Calculated properties

Q: What does r2SCAN+rVV10 with dielectric-dependent hybrid r2SCAN band edges give for a F-43m aluminum antimonide (110)/I-42d copper aluminum ditelluride (110) stack?
A: The VBM of the film relative to the substrate is 0.31 eV.

Task: estimate the r2SCAN+rVV10 result for F-43m cadmium selenide (110) on top of I-42d silver indium selenide (110).
Answer: interfacial work of separation 0.90 J m-2, min. cross-interface atomic distance 2.60 Å and interfacial dipole step Δ_dip -0.10 eV

Task: estimate the a dielectric-dependent hybrid+SOC result for the junction between strontium zirconate and lead zirconate on LaInO3(001).
Answer: VBM of the first layer relative to the second layer -1.298 eV, calculated bandgap of the first layer 5.917 eV and calculated bandgap of the second layer 3.536 eV

Task: estimate the r2SCAN result for MoSi2 on Si(110), with segregated S.
Answer: interfacial energy 1.50 J m-2

Q: What does r2SCAN+rVV10 give for P-3m1 discandium carbide (0001) on top of P2_1/c arsenic triselenide (010)?
A: The smallest cross-interface atomic separation is 2.59 Å and the interface dipole (ID) is -0.37 eV.

Q: What does r2SCAN+rVV10 with HSE06 band edges give for a film of P-3m1 zirconium ditelluride (0001) on Fm-3m SnF3(111) (remark: this method failed a lab check: a barrier's change between two metals on one substrate)?
A: The Schottky barrier Φ_n is 1.95 eV and the Schottky barrier Φ_p is 2.02 eV.

Q: What does r2SCAN+rVV10 with HSE06 band edges give for Au(001) on ZnF2(110) (rutile structure)?
A: The Schottky barrier Φ_n is 1.36 eV.

Q: What does r2SCAN give for a HfNi2Si2 contact on aluminum antimonide (001)?
A: The interfacial energy is 1.14 J m-2.

Task: estimate the r2SCAN+rVV10 result for Cmcm tantalum monoboride (010) on top of F-43m silicon carbide (110) (remark: this method failed a lab check: work of separation).
Answer: interfacial work of separation 5.15 J m-2

Q: What does r2SCAN+rVV10 with HSE06 band edges give for a film of Fd-3m ZrMo2(111) on P2_1/m titanium trisulfide (10-1) (remark: this method failed a lab check: a barrier's change between two metals on one substrate)?
A: The Schottky barrier Φ_n is 0.20 eV and the Schottky barrier Φ_p is 0.89 eV.

Task: estimate the r2SCAN with HSE06 band edges result for a BeCo contact on AlGaN2(0001) (remark: this method failed its lab check).
Answer: Schottky barrier Φ_n 1.83 eV and Schottky barrier Φ_p 2.36 eV

Task: estimate the r2SCAN+rVV10 result for R-3c indium fluoride (10-14) on top of P2_1/m hafnium triselenide (10-1).
Answer: interfacial work of separation 0.75 J m-2, smallest cross-interface atomic separation 2.09 Å and interface dipole (ID) -0.61 eV

Q: What does r2SCAN+rVV10 give for F-43m copper(I) chloride (100) on top of Cmc2_1 strontium bismuth tantalate (100)?
A: The smallest cross-interface atomic separation is 1.95 Å and the interface dipole (ID) is 0.47 eV.

Task: estimate the r2SCAN+rVV10 with HSE06 band edges result for a film of Fm-3m zirconium dodecaboride (110) on F-43m LiAlGe(110) (remark: this method failed a lab check: a barrier's change between two metals on one substrate).
Answer: Schottky barrier Φ_n 0.40 eV and Schottky barrier Φ_p -0.08 eV

Q: What does a dielectric-dependent hybrid+SOC give for the junction between potassium niobate and silver tantalate on KNbO3(001)?
A: The VBM of the first layer relative to the second layer is -0.483 eV, the calculated bandgap of the first layer is 2.889 eV and the calculated bandgap of the second layer is 3.225 eV.

Task: estimate the r2SCAN with HSE06 band edges result for largely disordered Y3Mo on an a-HfSiO4 substrate, with 4.5 interfacial O atoms per nm² (remark: a learned potential made the glass; doubtful).
Answer: Schottky barrier Φ_p 5.039 eV

Task: estimate the r2SCAN+rVV10 result for R-3c gallium oxide (0001) on top of Pm-3m ruthenium aluminide (111), which rearranged (remark: this method missed its lab check).
Answer: bulk static ε_r of the film material along the surface normal 17.9 and ion-clamped dielectric constant of the film's bulk crystal perpendicular to the film plane 3.95

Q: What does dielectric-dependent PBE0 give for a 4H-SiC channel with an a-Nb0.6Y0.4O1.8N0.2 dielectric (remark: a learned potential made the glass)?
A: The calculated E_g (insulator) is 4.615 eV.

Task: estimate the HSE06 result for a F-43m copper(I) iodide (100)/F-43m gallium antimonide (100) stack, coincidence cell 2 (remark: not checked against measurements).
Answer: VBM of the film relative to the substrate -0.16 eV and CBM of the film relative to the substrate 1.74 eV

Task: estimate the r2SCAN result for W3Tc on an a-Al2O3 substrate (remark: a learned potential made the glass; this method failed a lab check: effective work function on HfO₂).
Answer: effective metal work function 4.046 eV

Task: estimate the r2SCAN+rVV10 result for I4/mmm Y2BiO2(001) on top of Pc Ag2ZnSiS4(010) (remark: this method failed a lab check: work of separation).
Answer: interfacial work of separation 1.67 J m-2

Q: What does r2SCAN with HSE06 band edges give for Sc3Si5 on diamond(001) (remark: this method failed its lab check)?
A: The Schottky barrier Φ_n is 4.29 eV and the Schottky barrier Φ_p is 1.00 eV.

Q: What does r2SCAN give for largely disordered CrHf on an a-HfSiO4 substrate, with 7 interfacial O atoms per nm² (remark: a learned potential made the glass)?
A: The Φ_m,vac (separated metal slab) is 3.711 eV.

Q: What does a dielectric-dependent hybrid+SOC give for the junction between potassium tantalate and lanthanum scandate on LaScO3(001) (remark: this method failed a lab check: barrier for electrons)?
A: The CBM of the second layer relative to the first layer is 2.461 eV.